{"compound": "Mn₂TeO₆", "space_group": "P4₂/mnm", "system": "-3% [110] uniaxial strain, lateral dimensions fixed", "method": "PBEsol", "remark": "doubtful", "density of electronic states g(E) within roughly 0.4 eV on either side of the Fermi level [states/eV per atom]": 0.273, "spin polarization near the Fermi level [%]": -17.26}